According to DFT-r2SCAN, a Zn atom (bonded to 4 O; 2.94 Å from the defect) at an O vacancy holding one H (charge +1; as H on metal; the missing O was bonded to 1 In, 1 Ga and 1 Zn; nearest metals Ga at 1.6 Å, Zn at 2.1 Å, In at 2.5 Å, Zn at 3.0 Å and In at 3.6 Å) in low-density amorphous InGaZnO₄ (5.24 g/cm³) (remark: such values missed their lab check; a learned potential made the glass) has a ⁶⁷Zn quadrupole coupling constant (C_Q) of 26.5 MHz and an asymmetry parameter η of the electric field gradient tensor of 0.72.
According to DFT-r2SCAN, a Zn atom (bonded to 4 O; 3.57 Å from the defect) at an O vacancy holding two H (charge 0; as two H on metals; the missing O was bonded to 1 In and 3 Zn; nearest metals Zn at 2.1 Å, Zn at 2.1 Å, Zn at 2.3 Å, In at 2.3 Å and Zn at 3.2 Å) in a-In-Zn-O (cation ratio In:Zn = 1:3) (remark: such values missed their lab check; a learned potential made the glass; the sign means little, as η is near 1) has a ⁶⁷Zn quadrupole coupling constant (C_Q) of -13.9 MHz and an asymmetry parameter η of the electric field gradient tensor of 0.93.
At the HSE06 on r2SCAN geometries level, a Zn atom (bonded to 5 O; 2.82 Å from the defect) at interstitial H (charge +1; as a hydroxyl; nearest metals Zn at 2.4 Å, Ga at 2.5 Å, In at 2.7 Å, Zn at 2.8 Å and Ga at 3.1 Å) in a-InGaZnO (In:Ga:Zn = 2:1:1) (remark: such values missed their lab check; a learned potential made the glass; the sign means little, as η is near 1) shows a ⁶⁷Zn quadrupole coupling constant (C_Q) of 17.7 MHz.
According to HSE06 on r2SCAN geometries, a Zn atom (bonded to 4 O at 1.95 to 2.01 Å) in a-InGaZnO (In:Ga:Zn = 2:2:1) (quenched structure 7, no defects) (remark: such values missed their lab check; a learned potential made the glass; the sign means little, as η is near 1) has a ⁶⁷Zn quadrupole coupling constant (C_Q) of -12.1 MHz.
At the HSE06 on r2SCAN geometries level, a Zn atom (bonded to 4 O; 3.10 Å from the defect) at an O vacancy holding one H (charge +1; as H on metal; the missing O was bonded to 2 Ga and 2 Zn; nearest metals Zn at 1.8 Å, Zn at 2.0 Å, Ga at 2.5 Å, Zn at 3.0 Å and Ga at 3.0 Å) in a-Ga-Zn-O (cation ratio Ga:Zn = 1:1) (remark: such values missed their lab check; a learned potential made the glass) shows a ⁶⁷Zn quadrupole coupling constant (C_Q) of -23.0 MHz.
According to HSE06 on r2SCAN geometries, a Zn atom (bonded to 5 O; 3.53 Å from the defect) at an O vacancy (charge 0; the missing O was bonded to 3 In; nearest metals In at 1.9 Å, In at 2.5 Å, In at 2.5 Å, In at 3.1 Å and In at 3.3 Å) in amorphous In-Zn oxide (In:Zn = 5:1) (remark: such values missed their lab check; a learned potential made the glass; it may ionize in a larger cell) has a ⁶⁷Zn quadrupole coupling constant (C_Q) of 32.3 MHz.
According to HSE06 on r2SCAN geometries, a Zn atom (bonded to 4 O; 3.70 Å from the defect) at an O vacancy (charge +2; the missing O was bonded to 1 In, 1 Ga and 1 Zn; nearest metals Ga at 1.9 Å, In at 2.1 Å, Zn at 2.3 Å, Zn at 3.2 Å and Zn at 3.3 Å) in a-InGaZnO (In:Ga:Zn = 1:1:4) (remark: such values missed their lab check; a learned potential made the glass; includes a lasting rearrangement of the glass) has a ⁶⁷Zn quadrupole coupling constant (C_Q) of 24.0 MHz.
At the LAK on r2SCAN geometries level, a Zn atom (bonded to 4 O; 3.59 Å from the defect) at an O vacancy holding one H (charge -1; as H on metal; the missing O was bonded to 2 In and 2 Zn; nearest metals Zn at 1.8 Å, In at 2.0 Å, Zn at 2.3 Å, In at 2.7 Å and In at 3.7 Å) in a-InGaZnO (In:Ga:Zn = 5:1:6) (remark: such values missed their lab check; a learned potential made the glass; it may ionize in a larger cell; metals trap two of the electrons, and in HSE06 such forms are almost never as stable as charge +1) shows a ⁶⁷Zn quadrupole coupling constant (C_Q) of -12.1 MHz.
At the LAK on r2SCAN geometries level, a Zn atom (bonded to 4 O at 1.97 to 2.11 Å) in a-InGaZnO (In:Ga:Zn = 1:3:6) (quenched structure 4, no defects) (remark: such values missed their lab check; a learned potential made the glass) shows a ⁶⁷Zn quadrupole coupling constant (C_Q) of 44.1 MHz.
At the DFT-r2SCAN level, a Zn atom (bonded to 4 O at 1.92 to 2.18 Å) in amorphous In-Ga-Zn oxide (In:Ga:Zn = 1:3:2) (defect-free, quenched sample 4) (remark: such values missed their lab check; a learned potential made the glass) shows a ⁶⁷Zn quadrupole coupling constant (C_Q) of 34.5 MHz and an asymmetry parameter η of the electric field gradient tensor of 0.76.
According to LAK on r2SCAN geometries, a Zn atom (bonded to 4 O; 3.89 Å from the defect) at an O vacancy (charge 0; the missing O was bonded to 2 Ga and 1 Zn; nearest metals Ga at 1.5 Å, Ga at 1.6 Å, Zn at 2.0 Å, Zn at 2.7 Å and Zn at 3.6 Å) in a-Ga-Zn-O (cation ratio Ga:Zn = 1:2) (remark: such values missed their lab check; a learned potential made the glass) has a ⁶⁷Zn quadrupole coupling constant (C_Q) of 12.4 MHz.
According to LAK on r2SCAN geometries, a Zn atom (bonded to 5 O; 2.58 Å from the defect) at an O vacancy holding two H (charge +2; as one H on metal and a hydroxyl; the missing O was bonded to 3 In and 1 Ga; nearest metals Ga at 1.8 Å, In at 2.3 Å, In at 2.5 Å, In at 2.5 Å and Ga at 3.6 Å) in a-InGaZnO (In:Ga:Zn = 2:1:2) (remark: such values missed their lab check; a learned potential made the glass; the sign means little, as η is near 1) has a ⁶⁷Zn quadrupole coupling constant (C_Q) of 16.2 MHz.
According to LAK on r2SCAN geometries, a Zn atom (neighbours O at 1.93, 1.95, 2.18 and 2.19 Å; H at 1.90 Å; nearest metal In at 2.76 Å; 1.9 Å from the defect) at an O vacancy holding two H (charge +2; as one H on metal and a hydroxyl; the missing O was bonded to 3 In and 1 Zn; nearest metals Zn at 1.9 Å, In at 2.1 Å, In at 2.2 Å, In at 2.4 Å and In at 3.6 Å) in amorphous In-Ga-Zn oxide (In:Ga:Zn = 4:1:1) (remark: such values missed their lab check; a learned potential made the glass) has a ⁶⁷Zn quadrupole coupling constant (C_Q) of 29.8 MHz and an asymmetry parameter η of the electric field gradient tensor of 0.67.
According to LAK on r2SCAN geometries, a Zn atom (bonded to 4 O; to 5 O without the defect; 2.43 Å from the defect) at an O vacancy holding one H (charge +1; as H on metal; the missing O was bonded to 1 In and 3 Zn; nearest metals Zn at 2.0 Å, Zn at 2.1 Å, Zn at 2.4 Å, In at 2.5 Å and In at 3.0 Å) in amorphous In-Ga-Zn oxide (In:Ga:Zn = 3:1:1) (remark: such values missed their lab check; a learned potential made the glass) has a ⁶⁷Zn quadrupole coupling constant (C_Q) of -19.8 MHz.
At the HSE06 on r2SCAN geometries level, a Zn atom (bonded to 4 O; 3.93 Å from the defect) at interstitial H (charge -1; as a hydroxyl; nearest metals Zn at 2.5 Å, Zn at 2.5 Å, Zn at 2.6 Å, Zn at 2.6 Å and Zn at 3.1 Å) in amorphous Ga-Zn oxide (Ga:Zn = 1:5) (remark: such values missed their lab check; a learned potential made the glass; metals trap two of the electrons, and in HSE06 such forms are almost never as stable as charge +1; includes a lasting rearrangement of the glass) shows a ⁶⁷Zn quadrupole coupling constant (C_Q) of -18.9 MHz.
According to HSE06 on r2SCAN geometries, a Zn atom (bonded to 3 O and 1 H; to 4 O without the defect; 1.92 Å from the defect) at an O vacancy holding two H (charge 0; as two H on metals; the missing O was bonded to 1 In, 2 Ga and 1 Zn; nearest metals Zn at 1.9 Å, Ga at 2.0 Å, In at 2.2 Å, Ga at 3.0 Å and Ga at 3.2 Å) in a-InGaZnO (In:Ga:Zn = 1:2:1) (remark: such values missed their lab check; a learned potential made the glass; includes a lasting rearrangement of the glass) has a ⁶⁷Zn quadrupole coupling constant (C_Q) of 30.0 MHz.
According to HSE06 on r2SCAN geometries, a Zn atom (bonded to 4 O; 2.53 Å from the defect) at interstitial H (charge +1; as a hydroxyl; nearest metals Zn at 2.5 Å, Zn at 2.5 Å, In at 2.7 Å, In at 2.9 Å and Zn at 3.1 Å) in amorphous In-Zn oxide (In:Zn = 1:2) (remark: such values missed their lab check; a learned potential made the glass; includes a lasting rearrangement of the glass) has a ⁶⁷Zn quadrupole coupling constant (C_Q) of 26.0 MHz.
According to LAK on r2SCAN geometries, a Zn atom (bonded to 4 O; to 5 O without the defect; 2.25 Å from the defect) at an O vacancy holding one H (charge +1; as H on metal; the missing O was bonded to 2 In and 2 Zn; nearest metals In at 2.0 Å, Zn at 2.2 Å, In at 2.3 Å, Zn at 2.6 Å and In at 3.4 Å) in a-InGaZnO (In:Ga:Zn = 4:2:3) (remark: such values missed their lab check; a learned potential made the glass; the sign means little, as η is near 1) has a ⁶⁷Zn quadrupole coupling constant (C_Q) of -12.5 MHz.
According to HSE06 on r2SCAN geometries, a Zn atom (bonded to 4 O at 1.94 to 2.00 Å) (the higher in coupling of 2 such) in a-InGaZnO (In:Ga:Zn = 3:1:2) (quenched structure 2, no defects) (remark: such values missed their lab check; a learned potential made the glass) has a ⁶⁷Zn quadrupole coupling constant (C_Q) of 30.5 MHz.
At the LAK on r2SCAN geometries level, a Zn atom (bonded to 5 O at 1.99 to 2.38 Å) in a-Ga-Zn-O (cation ratio Ga:Zn = 5:1) (quenched structure 2, no defects) (remark: such values missed their lab check; a learned potential made the glass; the sign means little, as η is near 1) shows a ⁶⁷Zn quadrupole coupling constant (C_Q) of -11.3 MHz.